Task: estimate the r2SCAN+rVV10 result for monoclinic Cu₂CdSnSe₂S₂ in C2, monoclinic.
Answer: density 5.36 g/cm³, energy above competing phases 18 meV/atom and cohesive energy 3.54 eV/atom

Task: estimate the r2SCAN+rVV10 result for monoclinic SrLaO₂(O₂) in Cm, monoclinic.
Answer: density 4.94 g/cm³, energy above competing phases 103 meV/atom and cohesive energy 5.51 eV/atom